* ZrTi3N [Pm-3m]: r²SCAN net moment 0.00 μB/atom
* Ti5Al3C [P6_3/mcm, no. 193]: GGA-PBEsol net moment 0.00 μB/atom
* WBSe [R-3m, no. 166]: r2SCAN+rVV10 net moment 0.00 μB/atom
* Ga2TeS2 [I4_1md, no. 109]: r²SCAN electronic permittivity 5.83, lowest optical vibration at Γ 53 cm⁻¹, highest vibration at Γ, with the longitudinal shift 383 cm⁻¹